Simulation summary

r²SCAN gives C substituting for O, with H added, near the a-SiO$_2$/a-InGaZnO$_4$ interface (2.5 Å from interface 2 on the amorphous InGaZnO$_4$ side) (remark: one site in one model; includes a wider rearrangement of the stack; an unsure charge correction; the passivant doesn't stay bonded at the defect; its depth differs with its charge; not checked against measurements) a dissociation energy for release of a free H atom, defect charge q = +5 in both initial and final states of 4.20 eV and an energy required to remove the H atom to a free atom, with the Fermi level at the CBM of amorphous InGaZnO$_4$ of 2.69 eV.

HSE gives N on Si's site with added H near the interface of SiO2 on Si0.75Ge0.25(001) strained to Si (within Si$_{0.75}$Ge$_{0.25}$, 3.8 Å from interface no. 1) (remark: one site in one model; not checked against measurements) a dissociation energy for release of a free H atom, defect charge q = -1 in both initial and final states of 2.20 eV.

HISS gives an N vacancy with added H near the interface of Al2O3 on GaN(0001) (0.9 Å into the GaN from interface 2, the N face, (000-1), of GaN against Al2O3) (remark: one site in one model; a lower state of another sort isn't counted; the passivant doesn't stay bonded at the defect; an unsure charge correction; not checked against measurements) a dissociation energy for release of a free H atom, defect charge q = +3 in both initial and final states of 3.33 eV and an E$_b$ vs. free H atom (E$_F$ = E$_V$ of GaN, positive when bound) of 4.53 eV.

HSE predicts that the H-decorated C_O defect in the near-interface region of a-Al$_2$O$_3$ on bixbyite In$_2$O$_3$(001) (0.4 Å from interface 1 on the amorphous Al$_2$O$_3$ side) (remark: one site in one model; the defect moves or rebonds away from this site; the passivant doesn't stay bonded at the defect; includes a wider rearrangement of the stack; an unsure charge correction; its depth differs with its charge; not checked against measurements) has a dissociation energy for release of a free H atom, defect charge q = +6 in both initial and final states of 3.30 eV.

r²SCAN predicts that an H-containing O vacancy near the Al$_2$O$_3$ interface with the 4H-SiC(0001) face (0.8 Å into a-Al$_2$O$_3$ from interface 1, Al$_2$O$_3$/4H-SiC(0001) (Si face)) (remark: one site in one model; a lower structure may be missing; the passivant doesn't stay bonded at the defect; not checked against measurements) has a dissociation energy for release of a free H atom, defect charge q = +2 in both initial and final states of 2.42 eV.

HISS gives a nitrogen dangling bond with two Si neighbours and one Al neighbour plus an added H atom, near the interface of Si$_3$N$_4$ grown on the polar faces of Al$_{0.25}$Ga$_{0.75}$N (1.1 Å inside a-Si$_3$N$_4$, from interface 1, the metal face (0001) of Al$_{0.25}$Ga$_{0.75}$N against Si$_3$N$_4$) (remark: one site in one model; the carrier is trapped on other atoms nearby; a lower structure may be missing; not checked against measurements) a dissociation energy for release of a free H atom, defect charge q = 0 in both initial and final states of 4.57 eV and an E$_b$ vs. free H atom (E$_F$ = E$_V$ of Al$_{0.25}$Ga$_{0.75}$N, positive when bound) of 4.57 eV.

HISS gives an O vacancy with added H near the interface of amorphous HfO2 on amorphous Al2O3 (0.1 Å into the amorphous Al2O3 from interface 1) (remark: one site in one model; the defect moves or rebonds away from this site; a lower structure may be missing; the passivant doesn't stay bonded at the defect; a nearby site is lower; a lower state of another sort isn't counted; includes a wider rearrangement of the stack; not checked against measurements) a dissociation energy for release of a free H atom, defect charge q = +2 in both initial and final states of -0.33 eV.

r²SCAN gives oxygen vacancy with incorporated hydrogen near the interface between amorphous Al$_2$O$_3$ and the amorphous SiO$_2$ beneath it (2.6 Å from interface 1 on the amorphous Al$_2$O$_3$ side) (remark: one site in one model; includes a wider rearrangement of the stack; a lower structure may be missing; the passivant doesn't stay bonded at the defect; its depth differs with its charge; not checked against measurements) an E$_b$(H) at E$_F$ = E$_V$ of a-Al$_2$O$_3$ (vs. free H atom, E$_b$ > 0 means bound) of 3.83 eV.

r²SCAN gives an O vacancy with added H near the interface of Hf$_{0.5}$Zr$_{0.5}$O$_2$/SiO$_2$ on Si(001) (at 0.1 Å from interface 2 into a-Hf$_{0.5}$Zr$_{0.5}$O$_2$ (first SiO$_2$/a-Hf$_{0.5}$Zr$_{0.5}$O$_2$ interface)) (remark: one site in one model; the passivant doesn't stay bonded at the defect; includes a wider rearrangement of the stack; its depth differs with its charge; not checked against measurements) a dissociation energy for release of a free H atom, defect charge q = 0 in both initial and final states of 1.63 eV and a dissociation energy for release of a free H atom, defect charge q = -1 in both initial and final states of 1.63 eV.

r²SCAN predicts that N substituting for O, with H added, near the a-Al$_2$O$_3$/a-In$_3$GaZn$_2$O$_8$ interface (6.9 Å from interface 1 on the amorphous In$_3$GaZn$_2$O$_8$ side) (remark: one site in one model; includes a wider rearrangement of the stack; not checked against measurements) has a dissociation energy for release of a free H atom, defect charge q = +3 in both initial and final states of 3.28 eV and a dissociation energy for release of a free H atom, defect charge q = +1 in both initial and final states of 4.21 eV.

HSE gives a Ga vacancy with added H near the interface of amorphous SiO2 on β-Ga2O3(-201) (site 2.5 Å deep in the β-Ga$_2$O$_3$ layer from interface 1) (remark: one site in one model; includes a wider rearrangement of the stack; not checked against measurements) a dissociation energy for release of a free H atom, defect charge q = +1 in both initial and final states of 2.98 eV, a dissociation energy for release of a free H atom, defect charge q = 0 in both initial and final states of 4.55 eV, a binding energy (positive if bound) relative to a free H atom (Fermi level at the VBM of β-Ga2O3) of 4.39 eV and a binding energy (positive if bound) relative to a free H atom (Fermi level at mid-gap of β-Ga2O3) of 3.65 eV.

HSE gives W on Ga's site with added H near the interface of amorphous Al2O3 on β-Ga2O3(-201) (site 0.3 Å deep in the β-Ga$_2$O$_3$ layer from interface 1) (remark: one site in one model; the passivant doesn't stay bonded at the defect; not checked against measurements) a dissociation energy for release of a free H atom, defect charge q = +3 in both initial and final states of 2.56 eV, a dissociation energy for release of a free H atom, defect charge q = +2 in both initial and final states of 1.85 eV, a binding energy (positive if bound) relative to a free H atom (Fermi level at the VBM of β-Ga2O3) of 5.24 eV and a binding energy (positive if bound) relative to a free H atom (Fermi level at mid-gap of β-Ga2O3) of 3.14 eV.

r²SCAN gives N substituting for O, with H added, near the a-Al$_2$O$_3$/a-InGaZn$_4$O$_7$ interface (2.2 Å from interface 1 on the amorphous InGaZn$_4$O$_7$ side) (remark: one site in one model; includes a wider rearrangement of the stack; the passivant doesn't stay bonded at the defect; not checked against measurements) a dissociation energy for release of a free H atom, defect charge q = +3 in both initial and final states of 3.48 eV.

HSE gives a dangling bond on a Ge atom back-bonded to three Ge atoms, with H added, near the interface between GeO$_2$ and Ge(001) (depth in Ge = 1.5 Å, relative to interface 2) (remark: one site in one model; a lower structure may be missing; not checked against measurements) a dissociation energy for release of a free H atom, defect charge q = 0 in both initial and final states of 3.08 eV, a binding energy relative to an isolated H atom with the Fermi level at the Ge valence band maximum (positive = bound) of 3.08 eV, an energy required to remove H as a free atom with E$_F$ at the center of the Ge bandgap of 2.77 eV and a binding energy E$_b$ with respect to a free H atom (E$_F$ at the Ge CBM, E$_b$ > 0 if bound) of 2.43 eV.

r²SCAN predicts that As on Ga's site with added H near the interface of Al2O3 on cation-terminated In0.5Ga0.5As(001) (0.6 Å into In$_{0.5}$Ga$_{0.5}$As from interface 1 (cation-terminated top (001) face of In$_{0.5}$Ga$_{0.5}$As, in contact with Al$_2$O$_3$)) (remark: one site in one model; the passivant doesn't stay bonded at the defect; includes a wider rearrangement of the stack; not checked against measurements) has a dissociation energy for release of a free H atom, defect charge q = +1 in both initial and final states of 2.70 eV, an E$_b$ vs. free H atom (E$_F$ = E$_V$ of In$_{0.5}$Ga$_{0.5}$As, positive when bound) of 2.49 eV, an energy gain on capture of a neutral H atom from vacuum (Fermi level at the centre of the In$_{0.5}$Ga$_{0.5}$As gap, positive if exothermic) of 2.59 eV and an E$_b$ vs. free H atom (E$_F$ = E$_c$ of In$_{0.5}$Ga$_{0.5}$As, > 0 if bound) of 2.50 eV.

r²SCAN predicts that a Ga dangling bond (backed by three N) after H addition, near the interface of Si$_3$N$_4$ on the polar faces of GaN (0.6 Å from the Si$_3$N$_4$/Ga-face GaN(0001) interface (interface 1), on the GaN side) (remark: one site in one model; a lower structure may be missing; a form with H as a separate proton is probably lower; not checked against measurements) has a dissociation energy for release of a free H atom, defect charge q = 0 in both initial and final states of 3.36 eV and an E$_b$ vs. free H atom (E$_F$ = E$_V$ of GaN, positive when bound) of 1.49 eV.

HSE gives N substituting for O, with H added, near the a-HfO$_2$/a-In$_2$O$_3$ interface (2.3 Å from interface 1 on the amorphous In$_2$O$_3$ side) (remark: one site in one model; includes a wider rearrangement of the stack; the passivant doesn't stay bonded at the defect; not checked against measurements) a dissociation energy for release of a free H atom, defect charge q = +4 in both initial and final states of 2.70 eV and a dissociation energy for release of a free H atom, defect charge q = +3 in both initial and final states of 3.74 eV.

HSE predicts that V_Ga decorated with H near the a-HfO$_2$/a-InGaZnO$_4$ interface (1.0 Å from interface 1 on the amorphous InGaZnO$_4$ side) (remark: one site in one model; includes a wider rearrangement of the stack; an unsure charge correction; a broken-symmetry spin state; its depth differs with its charge; not checked against measurements) has a dissociation energy for release of a free H atom, defect charge q = +1 in both initial and final states of 5.27 eV.

r²SCAN predicts that B on Si's site with added H near the interface of nitrided SiO2 on 4H-SiC(11-20) (1.9 Å on the 4H-SiC side of interface 1) (remark: one site in one model; not checked against measurements) has a dissociation energy for release of a free H atom, defect charge q = +1 in both initial and final states of 3.70 eV, a dissociation energy for release of a free H atom, defect charge q = 0 in both initial and final states of 3.99 eV, a dissociation energy for release of a free H atom, defect charge q = -1 in both initial and final states of 1.24 eV, an energy gained on binding a free H atom with the Fermi level at the top of the 4H-SiC valence band of 3.99 eV, a H binding energy E$_b$ (free-atom reference, positive if bound, E$_F$ at 4H-SiC midgap) of 3.09 eV and a binding energy with respect to free atomic hydrogen for a Fermi level at the 4H-SiC conduction-band edge (positive means favourable) of 1.78 eV.

r²SCAN predicts that the near-interfacial N_Si defect with H incorporated in Si$_3$N$_4$-on-Si(001) (depth in Si = 9.0 Å, relative to interface 2) (remark: one site in one model; not checked against measurements) has a dissociation energy for release of a free H atom, defect charge q = +1 in both initial and final states of 2.60 eV.

r²SCAN gives C substituting for O, with H added, near the a-Al$_2$O$_3$/a-InGaZnO$_4$ interface (2.8 Å from interface 1 on the amorphous InGaZnO$_4$ side) (remark: one site in one model; includes a wider rearrangement of the stack; an unsure charge correction; the passivant doesn't stay bonded at the defect; its depth differs with its charge; not checked against measurements) an E$_b$(H) at E$_F$ = E$_V$ of a-InGaZnO$_4$ (vs. free H atom, E$_b$ > 0 means bound) of 4.36 eV, a binding energy of H relative to a free H atom (positive if bound), Fermi level at midgap of amorphous InGaZnO$_4$ of 3.61 eV and an energy required to remove the H atom to a free atom, with the Fermi level at the CBM of amorphous InGaZnO$_4$ of 2.85 eV.

HSE predicts that N on Si's site with added H near the interface of pseudomorphic Si0.75Ge0.25 on Si(001) (3.1 Å into the Si0.75Ge0.25 from interface 1) (remark: one site in one model; not checked against measurements) has a dissociation energy for release of a free H atom, defect charge q = 0 in both initial and final states of 2.96 eV, an E$_b$ vs. free H atom (E$_F$ = E$_V$ of Si$_{0.75}$Ge$_{0.25}$, positive when bound) of 2.86 eV, an energy gain on capture of a neutral H atom from vacuum (Fermi level at the centre of the Si$_{0.75}$Ge$_{0.25}$ gap, positive if exothermic) of 2.96 eV and an E$_b$ vs. free H atom (E$_F$ = E$_c$ of Si$_{0.75}$Ge$_{0.25}$, > 0 if bound) of 2.64 eV.

HISS gives an O vacancy with added H near the interface of Al-doped HfO2/SiO2 on Si(001) (0.5 Å into the amorphous SiO2 from interface 2, the first interface of SiO2 with HfO2) (remark: one site in one model; not checked against measurements) a dissociation energy for release of a free H atom, defect charge q = 0 in both initial and final states of 0.80 eV.

HISS gives C substituting for O, with H added, near the a-HfO$_2$/a-InGaZn$_4$O$_7$ interface (0.2 Å from interface 1 on the amorphous HfO$_2$ side) (remark: one site in one model; includes a wider rearrangement of the stack; an unsure charge correction; its depth differs with its charge; the passivant doesn't stay bonded at the defect; not checked against measurements) a dissociation energy for release of a free H atom, defect charge q = +5 in both initial and final states of 3.68 eV, an E$_b$(H) at E$_F$ = E$_V$ of a-InGaZn$_4$O$_7$ (vs. free H atom, E$_b$ > 0 means bound) of 5.20 eV and a binding energy of H relative to a free H atom (positive if bound), Fermi level at midgap of amorphous InGaZn$_4$O$_7$ of 3.50 eV.

HSE gives an O dangling bond (backed by one Si) with added H near the interface of SiO2 on Si(111) (4.2 Å from interface 1 on the amorphous SiO$_2$ side) (remark: one site in one model; the defect moves or rebonds away from this site; its rebonding leaves an atom further out short of a bond; a lower structure may be missing; this method missed its lab check) a dissociation energy for release of a free H atom, defect charge q = 0 in both initial and final states of 2.73 eV, an energy required to remove H as a free atom with E$_F$ at the center of the Si bandgap of 2.73 eV and a binding energy E$_b$ with respect to a free H atom (E$_F$ at the Si CBM, E$_b$ > 0 if bound) of 2.73 eV.

r²SCAN predicts that an H-decorated V_Si near the Si$_4$O$_5$N$_2$/Si(001) interface (depth in Si = 1.0 Å, relative to interface 1) (remark: one site in one model; the passivant doesn't stay bonded at the defect; the defect moves or rebonds away from this site; not checked against measurements) has a dissociation energy for release of a free H atom, defect charge q = +1 in both initial and final states of 3.51 eV, a binding energy relative to an isolated H atom with the Fermi level at the Si valence band maximum (positive = bound) of 3.51 eV and an energy required to remove H as a free atom with E$_F$ at the center of the Si bandgap of 3.30 eV.

HISS gives Ge on Ga's site with added H near the interface of SiO2 on the polar faces of GaN (3.2 Å into the GaN from interface 1, the Ga face, (0001), of GaN against SiO2) (remark: one site in one model; not checked against measurements) a dissociation energy for release of a free H atom, defect charge q = +1 in both initial and final states of 0.68 eV, a dissociation energy for release of a free H atom, defect charge q = 0 in both initial and final states of 0.27 eV, an E$_b$ vs. free H atom (E$_F$ = E$_V$ of GaN, positive when bound) of 3.55 eV, an energy gain on capture of a neutral H atom from vacuum (Fermi level at the centre of the GaN gap, positive if exothermic) of 1.53 eV and an E$_b$ vs. free H atom (E$_F$ = E$_c$ of GaN, > 0 if bound) of 0.27 eV.